Ca3MnN4 in Pnma | r2SCAN | (ρλ)_max (worst transport axis): 101 ×10⁻¹⁶ Ω m² | current spin polarisation P: 100 %
CaPt2SnSi in P4/nmm | r2SCAN | mean atomic volume: 19.6 A^3/atom
HfRhIrGa in I-4m2 | r2SCAN | plasma frequency: 5.25 eV | root-mean-square Fermi velocity: 8.84 ×10⁵ m/s | figure of merit ρ0λ: 15.9 ×10⁻¹⁶ Ω m² | ωp,min: 2.05 eV | maximum plasma frequency: 8.61 eV | product of bulk resistivity and mean free path (ρ0λ) along the optimal axis: 5.93 ×10⁻¹⁶ Ω m²
Li2C6H4O8S2·2H2O in P-1 | r²SCAN+rVV10 | electron effective mass parallel to the layers: 6.2 m_0 | conduction-band density-of-states effective mass: 7.5 m_0 | effective conduction band density of states (300 K): 5.1e+20 cm⁻³ | splitting between the lowest and second-lowest conduction bands: 1.07 eV | effective mass (holes): 9.4 m_0 | in-plane hole effective mass: 6.3 m_0
Gd2CBr in P6_3/mmc | r2SCAN | ε2^inter(3 eV): 7.9 | ε2^inter(5 eV): 5.1
Sc3ZrCu8 in P3m1 | r2SCAN | scandium 3d occupation number per atom: 1.9 | barycentre of the filled part of the Sc 3d band referenced to the Fermi energy: -2.03 eV | zirconium 4d occupation number per atom: 3.4 | barycentre of the filled part of the Zr 4d band referenced to the Fermi energy: -2.07 eV | copper 3d occupation number per atom: 9.7 | barycentre of the filled part of the Cu 3d band referenced to the Fermi energy: -3.31 eV
SrPtBi in Pnma | r²SCAN+rVV10 | calculated band gap including spin-orbit coupling: 0.00 eV
Zr6C5O in C2/m | r2SCAN | volume-normalized absorption cross section of a small nanosphere in water (400–700 nm): 14 μm²/μm³ | volume-normalized absorption cross section of a small nanosphere in water (700–1350 nm): 13 μm²/μm³
Pd4CuGaP in P4/mmm | r2SCAN | Bader partial charge averaged over Pd sites: -0.19 e | Bader partial charge averaged over Cu sites: 0.17 e | Bader partial charge averaged over Ga sites: 0.61 e | Bader partial charge averaged over P sites: -0.02 e
Li4Hf3S8 in R-3m | r2SCAN | calculated lowest direct bandgap including spin-orbit interaction: 1.58 eV
LaCu2ZnAl in I-4m2 | r2SCAN | CIE L*: 81 | CIELAB a*: -2 | yellowness (b*): 4 | metric chroma C*ab: 5
Sc3PtZn2 in P-3m1 | r2SCAN | modulus of rigidity (G): 46.7 GPa | Young modulus: 122 GPa | lateral contraction ratio ν: 0.30 | mass per unit volume: 7.06 g/cm³ | B: 103 GPa | elastic anisotropy (universal index): 1.6